First-principles data

Task: estimate the harmonic transition-state theory on r2SCAN+rVV10//rev-vdW-DF2 result for Al–Br bond scission of AlBr* to Al* + Br* over Mo(321) (remark: the same calculation in rev-vdW-DF2 missed its lab check on barriers).
Answer: log10 of the forward rate constant in s⁻¹ (200 °C) 11.1, log10 of the forward rate constant in s⁻¹ (300 °C) 11.3, log10 of the forward rate constant in s⁻¹ (400 °C) 11.4, log10 of the backward rate constant in s⁻¹ (300 °C, per site at unit coverages) 7.5 and log10 of the reaction probability per collision from the gas (300 °C) 0.0